Crystal  Case  Theory  Remark  Lower limit of the common logarithm of the Ru(0001)-to-SiOCH uptake-rate ratio at 150 °C  Lower limit of the common logarithm of the Ru(0001)-to-SiOCH uptake-rate ratio at 250 °C  Lower limit of the common logarithm of the Ru(0001)-to-SiOCH uptake-rate ratio at 350 °C  Orders of magnitude by which uptake on Ru(0001) is faster than on SiOCH at 150 °C, upper limit  Orders of magnitude by which uptake on Ru(0001) is faster than on SiOCH at 250 °C, upper limit  Orders of magnitude by which uptake on Ru(0001) is faster than on SiOCH at 350 °C, upper limit
bare Ru(0001) versus methylated amorphous SiO2 (a model of SiOCH), with 2.8 Si-CH3 and 1.4 OH per nm²  initial uptake of bis(ethylcyclopentadienyl)ruthenium after the inhibitor benzenethiol (100 Pa; a full layer wherever it stays), precursor at 10 Pa  transition-state theory on r2SCAN+rVV10 (no better than guessing on published processes)  this method missed its lab check on sticking probabilities; first steps on ideal surfaces, not a film's selectivity; one patch of a glass that a learned potential made; the limits are for a further step that takes 1 s or no time; the slab may have a lower form; this approach missed its lab check on selectivity; uptake on Ru(0001) is rough; uptake on SiOCH may be too high  -14.0  -9.1  -8.5  -3.0  -3.3  -3.7